[HSE06 ΔSCF on r2SCAN+rVV10 geometries] hydroxylated α-Al2O3(0001), with 15.3 bridging OH per nm², surface O atom (bonded to H and 2 Al, and to Ga of the adsorbate; donating an H bond to O; 0.2 Å above the adsorbate-free surface's top heavy atom) beside the adsorbed product of the step O-H* + GaEt3 → O-GaEt2* + C2H6, coverage 0.73 per nm² (remark: its lab check passed, but had no case like this; the product may have lower forms): core-level O 1s binding energy (from the vacuum level of the adsorbate-free surface, calibrated to one measured line) = 536.06 eV, core-level O 1s binding-energy shift (relative to the substrate's own line) = 1.91 eV
[r2SCAN ΔSCF on r2SCAN+rVV10 geometries] amorphous SiO₂ after drying, with 1.4 free OH/nm² and exposed, strained Si centers, surface O atom (bonded to 2 Si, and to Hf of the adsorbate; 2.4 Å below the adsorbate-free surface's top heavy atom) beside reacted Hf(OMe)4 (split into C3H9HfO3 (on O and Si) and CH3O (on Si)), at a coverage of 0.69/nm² (remark: its lab check passed, but had no case like this; one small patch, and a learned potential made the glass; the surface is metastable, as it has a lower form; other products may be lower): core-level O 1s binding energy (from the vacuum level of the adsorbate-free surface, calibrated to one measured line) = 538.48 eV, core-level O 1s binding-energy shift (relative to the substrate's own line) = 0.31 eV, initial-state part of the O 1s shift (relative to the substrate's own line) = 0.73 eV, final-state (screening) part of the O 1s shift (relative to the substrate's own line) = -0.42 eV
[r2SCAN ΔSCF on r2SCAN+rVV10 geometries] amorphous HfO2 with 6.7 OH per nm², surface O atom (bonded to Hf, and to Si of the adsorbate; accepting an H bond from O; 1.1 Å below the adsorbate-free surface's top heavy atom) beside reacted SiCl4 (split into Cl3Si (on O) and Cl (on Hf)), coverage 0.84 per nm² (remark: its lab check passed, but had no case like this; one small patch, and a learned potential made the glass; other products may be lower): core-level O 1s binding energy (from the vacuum level of the adsorbate-free surface, calibrated to one measured line) = 536.11 eV, core-level O 1s binding-energy shift (relative to the substrate's own line) = 1.76 eV, initial-state part of the O 1s shift (relative to the substrate's own line) = 0.99 eV, final-state (screening) part of the O 1s shift (relative to the substrate's own line) = 0.77 eV